Calculated properties

an interstitial O2 molecule in amorphous In-Ga-Zn oxide (In:Ga:Zn = 1:1:2)
functional: HSE06 (relaxed in HSE06)
remark: a learned potential made the glass; not checked against measurements; it may sooner change its charge at most sites; a lower hop is often missed; one hop doesn't show how mobile it is; the sites that gave a value needn't be typical
standard deviation across sites next to voids of the minimum single-jump diffusion barrier of O₂ (q = 0): 0.47 eV

O₂ as a molecular interstitial in an amorphous InGaZnO₄ model obtained by cooling at 3 K ps⁻¹
functional: HSE06 (relaxed in HSE06)
remark: a learned potential made the glass; not checked against measurements; it may sooner change its charge at most sites; a lower hop is often missed; one hop doesn't show how mobile it is; the sites that gave a value needn't be typical
standard deviation across sites next to voids of the minimum single-jump diffusion barrier of O₂ (q = 0): 0.79 eV